First-principles data

According to optB88-vdW//rev-vdW-DF2, the reaction Si2H6* → SiH3SiH2* + H* on Ru(10-15) precovered with 2.4 Me-amd per nm² (1.69 nm² cell, Me-amd: N,N'-dimethylacetamidinate) (remark: the same calculation in rev-vdW-DF2 missed its lab check on clean surfaces' barriers; any barrier to entering the layer is left out) has an energy of the transition state relative to the gas-phase reactant of -3.45 eV. At the optB88-vdW//rev-vdW-DF2 level, N2H4* → 2 NH2* on Cl-precovered Ir(111) (7.8 Cl/nm²) (1.03 nm² surface supercell) (remark: the same calculation in rev-vdW-DF2 missed its lab check on clean surfaces' barriers; the search may have missed a lower arrangement of the layer; any barrier to entering the layer is left out; the saddle is mainly another motion than the bond's breaking) shows an energy of the transition state relative to the gas-phase reactant of -1.15 eV.